First-principles data

We ran r²SCAN+rVV10 on monoclinic InSeTe (C2/m, no. 12) and found that its ΔE<sub>f</sub> is -0.4 eV atom⁻¹.